CsCmTe2 in R-3m by r2SCAN+rVV10 -> sizes of spin moments (with spin-orbit coupling, Cm) 6.69 μB
FeAg2TeO6 in R-3 by HSE -> theoretical band gap 0.00 eV
Co7Pt6 in R-3m by r²SCAN -> net magnetic moment 1.24 μB per atom
AgNi4La in P-6m2 by r²SCAN -> volume 15.4 Å³ per atom
VAgBaTe3 in P21/m by r2SCAN+rVV10 -> site moments (V) 2.17 μB
Al2Pt9Co in P4/mmm by r²SCAN -> states at the Fermi level 0.69 per eV per atom
Cr2Hf in P63/mmc by r²SCAN -> formation energy 0.11 eV per atom
GaZnLa4O in Cmcm by r²SCAN -> resistivity times mean free path along worst axis 28.9 ×10⁻¹⁶ Ω m²